First-principles data

| formula | system | functional | nearest-neighbour distance d_NN of Cl (neighbour: P), charge +1 [Å] |
|---|---|---|---|
| InP | point defect Clᵢ | HSE06 | 2.17 |